We ran phonons alone in r2SCAN, at 300 K on CuMg2Sc [I4/mmm, no. 139] (spin-orbit: if heavy) and found that its phonon-limited electrical resistivity at 300 K (r2SCAN, including any spin-orbit correction) is 19.72 μΩ cm and its electronic mean free path ℓ at T = 300 K from r²SCAN, with any spin–orbit coupling correction included is 6.4 nm. When Sc2AsS [I41/amd, no. 141] (spin-orbit: if heavy) is calculated with phonons alone in r2SCAN, at 300 K, the phonon-limited electrical resistivity at 300 K (r2SCAN, including any spin-orbit correction) is 18.95 μΩ cm and the electronic mean free path ℓ at T = 300 K from r²SCAN, with any spin–orbit coupling correction included is 7.8 nm. When Be4Pt5Na [Pmmm, no. 47] (spin-orbit: if heavy) is calculated with the Boltzmann equation for a metal (on r2SCAN's electron-phonon coupling, with PBEsol's spin-orbit correction), the phonon-limited electrical resistivity at 300 K (r2SCAN, including any spin-orbit correction) is 12.12 μΩ cm, the phonon-limited resistivity along the most conductive direction at 300 K is 8.75 μΩ cm, the ratio of the resistivity along the least conductive direction to that along the most conductive is 5.40, the electronic mean free path ℓ at T = 300 K from r²SCAN, with any spin–orbit coupling correction included is 11.2 nm, the Drude relaxation time at 300 K (r2SCAN, with any spin-orbit correction) is 12.7 fs and the r2SCAN square-wire resistivity ρ (w = 8 nm, T = 300 K, any SOC correction included) is 17.4 μΩ cm. When Sc6As3Se2 [C2/m, no. 12] (spin-orbit: if heavy) is calculated with phonons alone in r2SCAN, at 300 K, the phonon-limited electrical resistivity at 300 K (r2SCAN, including any spin-orbit correction) is 34.79 μΩ cm and the electronic mean free path ℓ at T = 300 K from r²SCAN, with any spin–orbit coupling correction included is 6.7 nm. When IrY2Ge [Amm2, no. 38] (spin-orbit: if heavy) is calculated with the Boltzmann equation for a metal (on r2SCAN's electron-phonon coupling, with PBEsol's spin-orbit correction), the phonon-limited electrical resistivity at 300 K (r2SCAN, including any spin-orbit correction) is 71.46 μΩ cm, the phonon-limited resistivity at 300 K along the most conductive direction (r2SCAN, with any spin-orbit correction) is 49.64 μΩ cm, the r2SCAN electrical resistivity anisotropy ratio (max/min, including any SOC correction) is 4.02, the electronic mean free path ℓ at T = 300 K from r²SCAN, with any spin–orbit coupling correction included is 3.6 nm, the Drude relaxation time at 300 K (r2SCAN, with any spin-orbit correction) is 7.7 fs and the r2SCAN square-wire resistivity ρ (w = 8 nm, T = 300 K, any SOC correction included) is 66.4 μΩ cm. When NbZr3C4 [Pm-3m, no. 221] (spin-orbit: if heavy) is calculated with phonons alone in r2SCAN, at 300 K, the phonon-limited electrical resistivity at 300 K (r2SCAN, including any spin-orbit correction) is 23.29 μΩ cm and the electronic mean free path ℓ at T = 300 K from r²SCAN, with any spin–orbit coupling correction included is 7.2 nm. When Mo7Ta [C2/m, no. 12] (spin-orbit: if heavy) is calculated with the Boltzmann equation for a metal (on r2SCAN's electron-phonon coupling, with PBEsol's spin-orbit correction), the phonon-limited electrical resistivity at 300 K (r2SCAN, including any spin-orbit correction) is 5.55 μΩ cm, the phonon-limited resistivity along the most conductive direction at 300 K is 5.39 μΩ cm, the ratio of the resistivity along the least conductive direction to that along the most conductive is 1.08, the electronic mean free path ℓ at T = 300 K from r²SCAN, with any spin–orbit coupling correction included is 15.7 nm, the Drude relaxation time at 300 K (r2SCAN, with any spin-orbit correction) is 15.7 fs and the r2SCAN square-wire resistivity ρ (w = 8 nm, T = 300 K, any SOC correction included) is 12.2 μΩ cm. When CaLaC [R3m] (spin-orbit: if heavy) is calculated with phonons alone in r2SCAN, at 300 K, the phonon-limited electrical resistivity at 300 K (r2SCAN, including any spin-orbit correction) is 24.56 μΩ cm and the electronic mean free path ℓ at T = 300 K from r²SCAN, with any spin–orbit coupling correction included is 14.9 nm.